## alpha-quartz SiO₂, nitrogen at an interstitial site (Nᵢ), charge -2, spin 1/2, about C1 symmetry, nucleus: O with 2 Si at 1.60 Å, 2.87 Å from the atom with the most spin
HSE results
remark: this charge is never the stable one
¹⁷O A-tensor eigenvalue of smallest magnitude: -2.23 MHz
intermediate-magnitude principal value of the ¹⁷O hyperfine tensor: -2.27 MHz
largest-magnitude principal value of the ¹⁷O hyperfine tensor: -6.11 MHz
core spin-polarisation contribution to A_iso(¹⁷O): 0.73 MHz